Simulation summary

compound & symmetry & case & functional & remark & initial-state component of the Ga 2p XPS chemical shift, referenced to gallium substituting for germanium in the -1 charge state [eV] \\
\hline
diamond-cubic germanium & Fd-3m & Ga_Ge-v_Ge, at the measured lattice, charge -1, atom: Ga with 3 Ge at 2.42 Å, part of the defect & r²SCAN ΔSCF & such values missed their lab check, which had only other elements; the ground state's spin is unsure; one k-point can split like atoms by about 0.3 eV & 0.60 \\